Simulation summary

| crystal | space group | system | method | remark | distance between the Ba-O neighbours that the load stretches most (at 27.5% tensile strain) [Å] | distance between the Ba-O neighbours that the load stretches most (at 30% tensile strain) [Å] | distance between the Ba-O neighbours that the load stretches most (at 32.5% tensile strain) [Å] | distance between the Ba-O neighbours that the load stretches most (at 35% tensile strain) [Å] | distance between the Ba-O neighbours that the load stretches most (at 37.5% tensile strain) [Å] | distance between the Ba-O neighbours that the load stretches most (at 40% tensile strain) [Å] |
|---|---|---|---|---|---|---|---|---|---|---|
| BaTiO3 | P4mm | tetragonal perovskite structure, in tension along [001], other stresses relaxed | r2SCAN meta-GGA | in r2SCAN the structure is unstable, or nearly so, even before it's strained; the structure may change to another form before the highest stress | 2.847 | 2.863 | 2.881 | 2.901 | 2.924 | 2.950 |